a collision-limit estimate on PBE0-D3(BJ) run on gas-phase reaction Zr(NEtMe)(OMe)3 → Zr(OMe)3 + NEtMe (remark: not checked against measurements) finished: upper limit of log10 k∞ (k∞ in s⁻¹) at 200 °C = -17.0, upper limit of log10 k∞ (k∞ in s⁻¹) at 300 °C = -10.4, upper limit of log10 k∞ (k∞ in s⁻¹) at 400 °C = -5.8
ωB97M-V//ωB97X-D3(BJ) run on dissociative ionization of gaseous SiBrI into SiBr + I⁺ + 2 e⁻ by electron impact (remark: not checked against measurements) finished: thermochemical threshold at 0 K = 13.20 eV
rev-vdW-DF2 run on NH2 adlayer on the Ru/Si-terminated RuSi(110) surface (CsCl structure), 0.97 nm² surface supercell finished: work function Φ at 1.0 nm⁻² = 4.58 eV, adsorbate Bader charge, averaged over the adlayer, at 1.0 adsorbates/nm² = -0.63 e, work function Φ at 4.1 nm⁻² = 3.30 eV, adsorbate Bader charge, averaged over the adlayer, at 4.1 adsorbates/nm² = -0.66 e, work function Φ at 6.2 nm⁻² = 2.92 eV, adsorbate Bader charge, averaged over the adlayer, at 6.2 adsorbates/nm² = -0.68 e
DFT-r2SCAN run on amorphous In2O3, O atom (bonded to 4 In; 3.24 Å from the defect) at an O vacancy holding one H (charge +1; as H on metal; the missing O was bonded to 3 In; nearest metals In at 1.9 Å, In at 2.0 Å, In at 2.9 Å, In at 3.6 Å and In at 3.7 Å) (remark: such values missed their lab check; a learned potential made the glass; the sign means little, as η is near 1) finished: nuclear quadrupole coupling constant C_Q of ¹⁷O = 1.30 MHz, asymmetry parameter η of the electric field gradient tensor = 0.94
HSE06 on r²SCAN geometries run on amorphous indium gallium zinc oxide with an atomic ratio of In:Ga:Zn = 2:1:2, O atom (bonded to 3 In and 1 Zn; 3.65 Å from the defect) at interstitial H (charge -1; as H on metal; nearest metals Zn at 1.7 Å, In at 1.8 Å, In at 2.4 Å, In at 3.1 Å and Zn at 3.6 Å) (remark: such values missed their lab check; a learned potential made the glass; usually not the lowest form at this charge) finished: nuclear quadrupole coupling constant C_Q of ¹⁷O = 1.17 MHz
rev-vdW-DF2 run on an adlayer of Al(CH3) on Mo(321), 1.11 nm² cell (remark: not checked against measurements) finished: integral formation energy per adsorbate at 10.8 nm⁻², Al(s)/CH4(g)/H2(g) references = -0.61 eV, integral formation energy per adsorbate at 11.7 nm⁻², Al(s)/CH4(g)/H2(g) references = -0.46 eV, integral formation energy per adsorbate at 12.6 nm⁻², Al(s)/CH4(g)/H2(g) references = -0.29 eV
a collision-limit estimate on PBE0-D3(BJ) run on the gas-phase reaction BMe2(NEt2) → BMe2 + NEt2 (remark: not checked against measurements) finished: upper limit of log10 k∞ (k∞ in s⁻¹) at 200 °C = -34.0, upper limit of log10 k∞ (k∞ in s⁻¹) at 300 °C = -24.5, upper limit of log10 k∞ (k∞ in s⁻¹) at 400 °C = -17.8
ωB97M-V//ωB97X-D3(BJ) run on gas-phase dissociation ZrCp(NMe2)⁻ → ZrCp⁻ + NMe2 (remark: not checked against measurements; a ground state's spin is unsure; spin-contaminated) finished: dissociation energy D_0 = 3.39 eV
optB86b-vdW run on 5-layer stack of WS2 in AbA CaC AcA CaC AcA stacking, site letters run upward through the stack, cations lowercase and anions uppercase (remark: not checked against measurements) finished: E_v vs. top-surface vacuum level = -5.338 eV, CBM energy referenced to the top-surface vacuum level = -4.244 eV
LC-ωPBE-D3(BJ)/SMD//B3LYP-D4 run on the aqueous reaction H2O + SiH(GeH3)3 → Si(OH)(GeH3)3 + H2, undissociated molecules at 1 mol/L in pure water, no explicit solvent (remark: checked against only a few measurements) finished: Gibbs free energy of reaction at 25 °C = -35.0 kJ/mol
r²SCAN+rVV10//rev-vdW-DF2 run on Cu(CF3C(O)CC(CF3)O)(cod) adsorbed on Cu(111), cod: 1,5-cyclooctadiene (remark: the same calculation in rev-vdW-DF2 missed its lab check; some starts fell apart, so it may be short-lived) finished: formation energy relative to Cu(s), CH4(g), H2O(g), HF(g) and H2(g) = 18.63 eV
optB88-vdW//rev-vdW-DF2 run on CH2NH2* -> CH2NH* + H* on δ-Ni2Si(100) with Ni termination, in the b < a < c setting (remark: not checked against measurements) finished: reaction energy E_rxn, non-interacting separate adsorbates = 0.20 eV
r²SCAN+rVV10//rev-vdW-DF2 run on reaction of adsorbed Si2H6 with adsorbed Cl to form adsorbed SiH3SiH2 and HCl on the Si-terminated (210) surface of TiSi (lattice constants b < c < a) (remark: not checked against measurements; an adsorbate has partly split) finished: reaction energy E_rxn, non-interacting separate adsorbates = 0.90 eV
r²SCAN+rVV10 run on sphalerite-type Al0.75Sc0.25N with Zr occupying 12.5% of the cation sublattice and compensating vacancies occupying 4.17% of it, fully relaxed Al28Sc12Zr6N48 supercell, one special quasi-random structure (remark: the same calculation in HSE06 missed its lab check) finished: calculated bandgap energy (counting any defect levels) = 1.9 eV
r²SCAN+rVV10 run on HCl adsorbed on fluorinated hexagonal La2O3(0001), with 15.0 F per nm², coverage 0.83 per nm², reacted: split into Cl (on La) and H (on F), 1 Cl-H bond opened (remark: not checked against measurements; one of several forms of this termination; the surface is metastable, as it has a lower form; other products may be lower) finished: reactive adsorption energy from the gas (negative if exothermic) = -0.58 eV
LAK on r²SCAN geometries run on amorphous indium gallium zinc oxide with an atomic ratio of In:Ga:Zn = 3:1:2, Ga atom (bonded to 4 O; 3.35 Å from the defect) at an O vacancy holding one H (charge +1; as H on metal; the missing O was bonded to 4 In; nearest metals In at 2.1 Å, In at 2.3 Å, In at 2.3 Å, In at 2.5 Å and Ga at 3.5 Å) (remark: such values missed their lab check; a learned potential made the glass) finished: C_Q (e²qQ/h) of ⁷¹Ga = 18.5 MHz
DD-PBE0 on HSE06 geometries run on elemental silicon, N(i)-Sn(Si) complex, charge 0, spin 1/2, about Cs symmetry, nucleus: Si with 4 Si at 2.33 to 2.36 Å, 3.75 Å from the atom with the most spin, mean of 2 alike (remark: sensitive to the k-mesh; the isotropic part lacks core polarization) finished: A_iso(²⁹Si) = -19.5 MHz, A_dip(²⁹Si) (A∥ = A_iso + 2A_dip) = -3.02 MHz
r²SCAN+rVV10 run on short-circuited metal-ferroelectric-metal capacitor of P4mm BaTiO3(001) with RuO2-terminated SrRuO3(001) as the metal, 21 cation planes thick, ending in BaO, cubic perovskite SrRuO3 strained to fit the film, abrupt single-domain model, planes counted from the interface that the polarization points away from (remark: not checked against measurements) finished: average cation Bader charge in cation layer 19 = 1.56 e, average cation Bader charge in cation layer 20 = 2.28 e, average cation Bader charge in cation layer 21 = 1.56 e
LAK on r²SCAN geometries run on amorphous InGaZnO4, Ga atom (bonded to 4 O at 1.79 to 1.86 Å), no defects, quench #8 (remark: such values missed their lab check; a learned potential made the glass) finished: C_Q (e²qQ/h) of ⁷¹Ga = -12.2 MHz
RPBE + transition-state theory with a kT/h prefactor run on regular Al-O bond near the interface of a-Al2O3 deposited on bixbyite In2O3(001), 2.0 Å into the amorphous Al2O3 from interface 2, total charge 0, reaction: Al-O + H2 → Al-H + H-O (remark: one path at one site in one model; may include a change elsewhere in the stack; an end point may not be fully relaxed; the path dips below its start; not checked against measurements) finished: log10 of the ZPE-corrected forward rate constant in s⁻¹ at 125 °C = 11.0, log10 of the ZPE-corrected forward rate constant in s⁻¹ at 400 °C = 12.0
r²SCAN ΔSCF on r²SCAN+rVV10 geometries run on hydroxylated α-Al2O3(0001), with 15.3 bridging OH per nm², surface O atom (bonded to H and 2 Al, and to Al of the adsorbate; donating 2 H bonds to O; 0.2 Å above the adsorbate-free surface's top heavy atom) beside reacted AlMe (turned into CH4Al (with H from the slab, on O)), coverage 0.73 per nm² (remark: its lab check passed, but had no case like this; other products may be lower) finished: O 1s XPS binding energy referred to the vacuum level of the surface before adsorption and calibrated to a single measured peak = 536.68 eV, XPS chemical shift of O 1s from the substrate component = 2.44 eV, initial-state contribution to the O 1s core-level shift relative to the substrate peak = 1.81 eV, final-state contribution to the O 1s core-level shift relative to the substrate peak = 0.63 eV
DFT-r2SCAN run on oxygen vacancy in amorphous Ga–Zn–O (Ga:Zn = 1:2), mean of the values at the individual sites (remark: a learned potential made the glass; not checked against measurements) finished: minimum single-hop barrier for vacancy migration, q = +2 = 0.73 eV
ωB97X-D3(BJ) run on the gas-phase oxidative addition CuCl + CH3CH2I → Cu(C2H5)ClI finished: ΔS_act at 298 K and 1 bar (triplet PES, separated reactants as reference) = -120.8 J/(mol K), ΔE_ZPE (triplet TS minus separated reactants) = -3.0 kJ/mol
r²SCAN+rVV10 run on slab model of the orthorhombic Pca21 ZrO2 (111) surface (free-standing, 5 cation layers), c is the polar axis, O adatoms bound as peroxide, 1 per 46 Å² on each surface (remark: not checked against measurements) finished: bulk energy of the parent phase with respect to monoclinic P21/c bulk = 34.8 meV per cation